Computed values

formula & space group & functional & remark & result \\
\hline
NbHf2CN2 & I4mm, #107 & LDA (VWN) & - & mean density of states in a window of roughly ±0.2 eV centred on E_F 0.299 states/eV per atom \\
V3ZrCN3 & Amm2, #38 & rSCAN & doubtful: it includes the strain energy of another functional's geometry & formation energy -1.16 eV/atom \\